Computed values

Task: estimate the r²SCAN result for Pt2Co4NiIr3Al10 [Cm].
Answer: magnetic moment 0.23 μB/atom

Task: estimate the r²SCAN result for In2MnMoO6 [R3].
Answer: magnetic moment 0.70 μB/atom

Task: estimate the PBEsol result for the (110) surface of RuFeIrSi [F-43m] (6.2 Å film).
Answer: magnetic moment 0.86 μB/atom

Q: What does r²SCAN give for a (010)-oriented surface of SmSeO3Cl [Pnma] (7.1 Å thick)?
A: The magnetic moment is 0.83 μB/atom.

Task: estimate the r²SCAN result for CrCu8 [I4/mmm].
Answer: magnetic moment 0.48 μB/atom

Task: estimate the r²SCAN result for a (100)-oriented surface of MnFeCoNi [I-4m2] (5.2 Å thick).
Answer: magnetic moment 2.34 μB/atom

Q: What does HSE06 give for a (11-20)-oriented surface of alpha-sodium cobalt oxide (5.8 Å thick)?
A: The magnetic moment is 0.50 μB/atom.

Q: What does SCAN+rVV10 give for a (100)-oriented surface of CoPtCu2 [I-4m2] (7.4 Å thick)?
A: The magnetic moment is 0.57 μB/atom.

Task: estimate the TASK result for ordered Mn2Co3Si0.5Ge0.5 [Amm2].
Answer: magnetic moment 1.66 μB/atom

Task: estimate the PBEsol+SOC result for the (10-10) surface of IrNi [R-3m] (5.3 Å film).
Answer: magnetic moment 0.15 μB/atom

Q: What does LDA give for Cu2PdCo4Pt [P4/mmm]?
A: The magnetic moment is 0.91 μB/atom.

Q: What does OFR2 give for MgCr5TeSe7 [R3m]?
A: The magnetic moment is 1.14 μB/atom.

Q: What does PBEsol+SOC give for a (100)-oriented surface of Fe4Pt4Ni [I4/mmm] (4.0 Å thick)?
A: The magnetic moment is 1.55 μB/atom.

Q: What does vdW-DF-cx give for a (11-20)-oriented surface of Fe3Ga2 [R-3m] (4.0 Å thick)?
A: The magnetic moment is 1.44 μB/atom.

Task: estimate the PBEsol result for a (100)-oriented surface of InNiO3 [Pnma] (10.6 Å thick) (remark: doubtful: two programs disagree under PBEsol).
Answer: magnetic moment 0.07 μB/atom

Task: estimate the rev-vdW-DF2 result for NiC2N2SeS [Cm].
Answer: magnetic moment 0.29 μB/atom